Mo2GaC MAX phase [P63/mmc], Cl substituting for C, 1 in 8 by HSE06 => electronic density of states near the Fermi level (within about 0.4 eV) 0.378 states/eV per atom